CaVRh2 in P4/mmm / r²SCAN (remark: metallic, and in good metals electrons carry most of the heat) / bulk-to-shear modulus ratio 2.37 / longitudinal sound velocity v_L 5.09 km/s / sound velocity v_T (shear mode) 2.64 km/s / mean sound speed 2.96 km/s / Debye temperature T_D 346 K / minimum lattice contribution to the thermal conductivity 0.89 W/m·K
La15Y4Sc in P4/mmm / r²SCAN (remark: metallic, and in good metals electrons carry most of the heat) / bulk-to-shear modulus ratio 1.32 / longitudinal sound velocity v_L 3.04 km/s / sound velocity v_T (shear mode) 1.86 km/s / mean sound speed 2.06 km/s / Debye temperature T_D 184 K / minimum lattice contribution to the thermal conductivity 0.34 W/m·K
CuAu-ordered copper aluminum selenide / r2SCAN+rVV10 / bulk-to-shear modulus ratio 1.70 / longitudinal sound velocity v_L 3.39 km/s / sound velocity v_T (shear mode) 1.95 km/s / mean sound speed 2.16 km/s / Debye temperature T_D 232 K / minimum lattice contribution to the thermal conductivity 0.53 W/m·K
germanium(II) selenide in R3m / r²SCAN / bulk-to-shear modulus ratio 1.48 / longitudinal sound velocity v_L 3.36 km/s / sound velocity v_T (shear mode) 2.01 km/s / mean sound speed 2.22 km/s / Debye temperature T_D 230 K / minimum lattice contribution to the thermal conductivity 0.50 W/m·K
C10H14 in P21/c / r2SCAN+rVV10 / bulk-to-shear modulus ratio 2.32 / longitudinal sound velocity v_L 3.49 km/s / sound velocity v_T (shear mode) 1.83 km/s / mean sound speed 2.04 km/s / Debye temperature T_D 300 K / minimum lattice contribution to the thermal conductivity 0.97 W/m·K
LaAu3Al7 in R-3c / r²SCAN (remark: metallic, and in good metals electrons carry most of the heat) / bulk-to-shear modulus ratio 1.53 / longitudinal sound velocity v_L 5.18 km/s / sound velocity v_T (shear mode) 3.06 km/s / mean sound speed 3.39 km/s / Debye temperature T_D 382 K / minimum lattice contribution to the thermal conductivity 0.90 W/m·K
ScFeB4 in Pbam / r²SCAN (remark: metallic, and in good metals electrons carry most of the heat) / bulk-to-shear modulus ratio 1.16 / longitudinal sound velocity v_L 10.5 km/s / sound velocity v_T (shear mode) 6.67 km/s / mean sound speed 7.34 km/s / Debye temperature T_D 1068 K / minimum lattice contribution to the thermal conductivity 3.2 W/m·K
Y2Co2Te in P63/mmc / r²SCAN (remark: metallic, and in good metals electrons carry most of the heat) / bulk-to-shear modulus ratio 1.93 / longitudinal sound velocity v_L 4.72 km/s / sound velocity v_T (shear mode) 2.61 km/s / mean sound speed 2.91 km/s / Debye temperature T_D 308 K / minimum lattice contribution to the thermal conductivity 0.70 W/m·K
C2H10F10N2Np2 in C2/c / r2SCAN+rVV10 / bulk-to-shear modulus ratio 2.46 / longitudinal sound velocity v_L 4.27 km/s / sound velocity v_T (shear mode) 2.20 km/s / mean sound speed 2.46 km/s / Debye temperature T_D 349 K / minimum lattice contribution to the thermal conductivity 1.1 W/m·K
La6ZnIn in I4/mmm / r²SCAN (remark: metallic, and in good metals electrons carry most of the heat) / bulk-to-shear modulus ratio 1.80 / longitudinal sound velocity v_L 3.08 km/s / sound velocity v_T (shear mode) 1.74 km/s / mean sound speed 1.94 km/s / Debye temperature T_D 178 K / minimum lattice contribution to the thermal conductivity 0.35 W/m·K
Sc2CoCuGa4 in Amm2 / r²SCAN (remark: metallic, and in good metals electrons carry most of the heat) / bulk-to-shear modulus ratio 1.72 / longitudinal sound velocity v_L 5.57 km/s / sound velocity v_T (shear mode) 3.19 km/s / mean sound speed 3.55 km/s / Debye temperature T_D 423 K / minimum lattice contribution to the thermal conductivity 1.1 W/m·K
TiV5Sn2 in P-4m2 / r²SCAN (remark: metallic, and in good metals electrons carry most of the heat) / bulk-to-shear modulus ratio 1.88 / longitudinal sound velocity v_L 5.37 km/s / sound velocity v_T (shear mode) 3.00 km/s / mean sound speed 3.34 km/s / Debye temperature T_D 392 K / minimum lattice contribution to the thermal conductivity 0.99 W/m·K
CaYRhGa in Amm2 / r²SCAN (remark: metallic, and in good metals electrons carry most of the heat) / bulk-to-shear modulus ratio 2.76 / longitudinal sound velocity v_L 4.15 km/s / sound velocity v_T (shear mode) 2.05 km/s / mean sound speed 2.30 km/s / Debye temperature T_D 240 K / minimum lattice contribution to the thermal conductivity 0.56 W/m·K
Ba2Mn2As2O in C2/m / r²SCAN / bulk-to-shear modulus ratio 1.62 / longitudinal sound velocity v_L 4.18 km/s / sound velocity v_T (shear mode) 2.43 km/s / mean sound speed 2.70 km/s / Debye temperature T_D 282 K / minimum lattice contribution to the thermal conductivity 0.62 W/m·K
Pd3Cu3B in Fd-3m / r²SCAN (remark: metallic, and in good metals electrons carry most of the heat) / bulk-to-shear modulus ratio 3.20 / longitudinal sound velocity v_L 5.12 km/s / sound velocity v_T (shear mode) 2.41 km/s / mean sound speed 2.71 km/s / Debye temperature T_D 349 K / minimum lattice contribution to the thermal conductivity 1.0 W/m·K
CdBi2 in I4122 / r2SCAN+rVV10 (remark: metallic, and in good metals electrons carry most of the heat) / bulk-to-shear modulus ratio 3.93 / longitudinal sound velocity v_L 2.24 km/s / sound velocity v_T (shear mode) 0.98 km/s / mean sound speed 1.10 km/s / Debye temperature T_D 101 K / minimum lattice contribution to the thermal conductivity 0.22 W/m·K
La5Cu3 in P4/mmm / r²SCAN (remark: metallic, and in good metals electrons carry most of the heat) / bulk-to-shear modulus ratio 2.00 / longitudinal sound velocity v_L 3.23 km/s / sound velocity v_T (shear mode) 1.77 km/s / mean sound speed 1.97 km/s / Debye temperature T_D 194 K / minimum lattice contribution to the thermal conductivity 0.41 W/m·K
ZnCoTe3O8 in C2 / r2SCAN+U / bulk-to-shear modulus ratio 2.08 / longitudinal sound velocity v_L 3.92 km/s / sound velocity v_T (shear mode) 2.12 km/s / mean sound speed 2.37 km/s / Debye temperature T_D 288 K / minimum lattice contribution to the thermal conductivity 0.76 W/m·K
La2IrPtZn4 in Amm2 / r²SCAN (remark: metallic, and in good metals electrons carry most of the heat) / bulk-to-shear modulus ratio 3.26 / longitudinal sound velocity v_L 3.36 km/s / sound velocity v_T (shear mode) 1.57 km/s / mean sound speed 1.77 km/s / Debye temperature T_D 194 K / minimum lattice contribution to the thermal conductivity 0.49 W/m·K
Tb2FeC4 in Ibam / r²SCAN (remark: metallic, and in good metals electrons carry most of the heat) / bulk-to-shear modulus ratio 2.21 / longitudinal sound velocity v_L 5.63 km/s / sound velocity v_T (shear mode) 2.99 km/s / mean sound speed 3.34 km/s / Debye temperature T_D 423 K / minimum lattice contribution to the thermal conductivity 1.2 W/m·K
Pd2Pt3Zn3 in Immm / r²SCAN (remark: metallic, and in good metals electrons carry most of the heat) / bulk-to-shear modulus ratio 3.37 / longitudinal sound velocity v_L 4.31 km/s / sound velocity v_T (shear mode) 1.99 km/s / mean sound speed 2.24 km/s / Debye temperature T_D 274 K / minimum lattice contribution to the thermal conductivity 0.78 W/m·K
LaRhGeF in P4/nmm / r²SCAN (remark: metallic, and in good metals electrons carry most of the heat) / bulk-to-shear modulus ratio 1.96 / longitudinal sound velocity v_L 4.95 km/s / sound velocity v_T (shear mode) 2.73 km/s / mean sound speed 3.04 km/s / Debye temperature T_D 345 K / minimum lattice contribution to the thermal conductivity 0.84 W/m·K
ordered K0.75Li0.25Si in Pnma / r²SCAN / bulk-to-shear modulus ratio 2.47 / longitudinal sound velocity v_L 4.21 km/s / sound velocity v_T (shear mode) 2.16 km/s / mean sound speed 2.42 km/s / Debye temperature T_D 236 K / minimum lattice contribution to the thermal conductivity 0.51 W/m·K
Ni3VTe2Se2 in Cmm2 / r²SCAN / bulk-to-shear modulus ratio 1.89 / longitudinal sound velocity v_L 3.37 km/s / sound velocity v_T (shear mode) 1.88 km/s / mean sound speed 2.09 km/s / Debye temperature T_D 224 K / minimum lattice contribution to the thermal conductivity 0.51 W/m·K
Pd7GaAs2 in I4/mmm / r²SCAN (remark: metallic, and in good metals electrons carry most of the heat) / bulk-to-shear modulus ratio 3.32 / longitudinal sound velocity v_L 4.71 km/s / sound velocity v_T (shear mode) 2.19 km/s / mean sound speed 2.46 km/s / Debye temperature T_D 292 K / minimum lattice contribution to the thermal conductivity 0.80 W/m·K
VCoAl5 in P4/mmm / r²SCAN (remark: metallic, and in good metals electrons carry most of the heat) / bulk-to-shear modulus ratio 1.37 / longitudinal sound velocity v_L 7.66 km/s / sound velocity v_T (shear mode) 4.66 km/s / mean sound speed 5.15 km/s / Debye temperature T_D 624 K / minimum lattice contribution to the thermal conductivity 1.6 W/m·K
Ba(OH)Cl·2H2O in P4/nmm / r2SCAN+rVV10 / bulk-to-shear modulus ratio 2.00 / longitudinal sound velocity v_L 3.99 km/s / sound velocity v_T (shear mode) 2.18 km/s / mean sound speed 2.43 km/s / Debye temperature T_D 322 K / minimum lattice contribution to the thermal conductivity 0.92 W/m·K
iron trialuminide in Cmcm / r²SCAN (remark: metallic, and in good metals electrons carry most of the heat) / bulk-to-shear modulus ratio 1.46 / longitudinal sound velocity v_L 7.45 km/s / sound velocity v_T (shear mode) 4.46 km/s / mean sound speed 4.94 km/s / Debye temperature T_D 609 K / minimum lattice contribution to the thermal conductivity 1.6 W/m·K
La2Mg2Zn15 in R-3m / r²SCAN (remark: metallic, and in good metals electrons carry most of the heat) / bulk-to-shear modulus ratio 1.46 / longitudinal sound velocity v_L 4.75 km/s / sound velocity v_T (shear mode) 2.84 km/s / mean sound speed 3.14 km/s / Debye temperature T_D 365 K / minimum lattice contribution to the thermal conductivity 0.88 W/m·K
MnGeS3 in P21/c / r2SCAN+rVV10 / bulk-to-shear modulus ratio 1.71 / longitudinal sound velocity v_L 3.40 km/s / sound velocity v_T (shear mode) 1.95 km/s / mean sound speed 2.16 km/s / Debye temperature T_D 224 K / minimum lattice contribution to the thermal conductivity 0.49 W/m·K
Ba2ZrOSe3 in Immm / r2SCAN+rVV10 / bulk-to-shear modulus ratio 2.15 / longitudinal sound velocity v_L 4.44 km/s / sound velocity v_T (shear mode) 2.38 km/s / mean sound speed 2.66 km/s / Debye temperature T_D 265 K / minimum lattice contribution to the thermal conductivity 0.57 W/m·K
ScHfRhGa in P4mm / r²SCAN (remark: metallic, and in good metals electrons carry most of the heat) / bulk-to-shear modulus ratio 2.75 / longitudinal sound velocity v_L 4.36 km/s / sound velocity v_T (shear mode) 2.16 km/s / mean sound speed 2.42 km/s / Debye temperature T_D 276 K / minimum lattice contribution to the thermal conductivity 0.71 W/m·K